* HfInCsF6 in P312: r²SCAN electrons per atom (filled shells, Hf 5d) 1.4, band centre from the valence band top (filled shells, Hf 5d) -4.70 eV, electrons per atom (filled shells, F 2p) 5.6, band centre from the valence band top (filled shells, F 2p) -3.69 eV